Simulation summary

MACE-MPA-0 (machine-learned potential) gives BaCoNiAs2 in I-4m2 a formation enthalpy of -0.62 eV/atom. DFT (PBE) predicts that cubic Pb₂ZrNbO₆ in Fm-3m, no. 225 has a formation enthalpy of -2.20 eV/atom. DFT-LDA gives monoclinic K₄TiCO₆ in C2, no. 5 (remark: doubtful: it includes the strain energy of another functional's geometry) a formation enthalpy of -2.22 eV/atom. DFT (r2SCAN) predicts that trigonal Mn₂PBr in P3m1, no. 156 (remark: doubtful: it includes the strain energy of another functional's geometry) has a formation enthalpy of -0.51 eV/atom. r2SCAN+rVV10 gives rhombohedral Pb₅C₄Ge in R3m, no. 160 (remark: doubtful: it includes the strain energy of another functional's geometry) a formation enthalpy of 1.24 eV/atom. DFT (r2SCAN) predicts that HfTaTi2Si4 in Pmmm has a formation enthalpy of -0.41 eV/atom. DFT-LDA gives Hf2CS MAX phase in P63/mmc (remark: doubtful: it includes the strain energy of another functional's geometry) a formation enthalpy of -1.61 eV/atom. DFT (PBEsol) predicts that ZrHfFe4 in F-43m has a formation enthalpy of -0.34 eV/atom. DFT (r2SCAN) gives tetragonal GeBiSbTe₄ in I-4m2, no. 119 a formation enthalpy of -0.02 eV/atom. PET-OMat-S (machine-learned potential) predicts that tetragonal Hf₂NbCN₂ in I4mm, no. 107 has a formation enthalpy of -1.31 eV/atom. LAK gives Nb3AlC2N2 in Cm (remark: doubtful: it includes the strain energy of another functional's geometry) a formation enthalpy of -0.51 eV/atom. LAK predicts that rhombohedral TiNbCSi in R3m, no. 160 (remark: doubtful: it includes the strain energy of another functional's geometry) has a formation enthalpy of -0.54 eV/atom. MACE-MPA-0 (machine-learned potential) gives monoclinic Mg₄Ni₃ in C2/m, no. 12 a formation enthalpy of -0.06 eV/atom. PET-OMat-S (machine-learned potential) predicts that rhombohedral In₄Ga₃N₇ in R3m, no. 160 has a formation enthalpy of -0.13 eV/atom. PET-OMat-S (machine-learned potential) gives CdHgBe2S4 in P3m1 a formation enthalpy of -0.57 eV/atom. DFT (PBEsol) predicts that rhombohedral CrIr₃Si₄ in R3, no. 146 has a formation enthalpy of -0.52 eV/atom. MACE-MPA-0 (machine-learned potential) predicts that WRuN in I-4m2 has a formation enthalpy of 0.04 eV/atom. DFT (r2SCAN) predicts that tetragonal RuRhAg₂ in P4/mmm, no. 123 (remark: doubtful: it includes the strain energy of another functional's geometry) has a formation enthalpy of 0.70 eV/atom. PBE+D3(BJ) predicts that monoclinic NbMoS₂Se₂ in Pm, no. 6 has a formation enthalpy of -0.91 eV/atom. DFT (PBE) predicts that rhombohedral InAlPAs in R3m, no. 160 has a formation enthalpy of -0.35 eV/atom. DFT (PBE) gives tetragonal Cd₂ZrTiO₄S₂ in I4mm, no. 107 (remark: doubtful: it includes the strain energy of another functional's geometry) a formation enthalpy of -1.85 eV/atom. DFT (r2SCAN) gives TaVN2 in P-6m2 (P-6m2 order with 33% unlike pairs) a formation enthalpy of -1.08 eV/atom. revPBE gives trigonal CrMoN₂ in P-3m1, no. 164 a formation enthalpy of -0.48 eV/atom. DFT (PBEsol) gives Sr2CuCoO6 in P4/mmm a formation enthalpy of -1.64 eV/atom.